Simulation summary

RPBE on r²SCAN geometries predicts that Be_W substitutional defect in amorphous W₅₀Si₂₀N₃₀ (mean of the per-site values) (remark: not checked against measurements; a learned potential made the glass; sites were chosen for an easy hop of the host's atom) has a vacancy-mediated migration barrier into an adjacent W vacancy of 0.57 eV.